Computed values

AlTaO₄ (Cmmm) was studied in GGA-PBE (remark: doubtful: it includes the strain energy of another functional's geometry), where its relative energy vs. the C2/m polymorph equals 61.58 meV atom⁻¹.
Within r²SCAN, Nb₂S₅ (P2/m) (remark: doubtful: it includes the strain energy of another functional's geometry) is found to have a relative energy vs. the C2/m polymorph of 52.05 meV atom⁻¹.
trigonal LiNbO₃ (started as Cc) was studied in GGA-PBEsol, where its relative energy vs. the C2/m polymorph equals -49.48 meV atom⁻¹.
Within rigid-ion Morse (force field), ilmenite-type ZnSiO₃ is found to have a relative energy vs. the C2/m polymorph of -30.39 meV atom⁻¹.